PBEsol run on rhombohedral S₃Te₂Zn₅ (space group #160), -2% [112̄0] uniaxial strain finished: lattice constant c = 49.14 Å, density = 5.050 g/cm³, mean distance to the nearest neighbour = 2.389 Å, shortest distance from Zn to its first shell of neighbours = 2.297 Å, longest distance from Zn to its first shell of neighbours = 2.622 Å, mean transverse strain = 0.563 %
PBE run on tetragonal HfO₆RuSr₂ (space group #87), biaxially strained by +2% in the (100) plane finished: lattice constant c = 8.294 Å, density = 6.801 g/cm³, mean distance to the nearest neighbour = 2.151 Å, shortest distance from Sr to its first shell of neighbours = 2.663 Å, longest distance from Sr to its first shell of neighbours = 3.134 Å, strain normal to the (100) plane = -1.631 %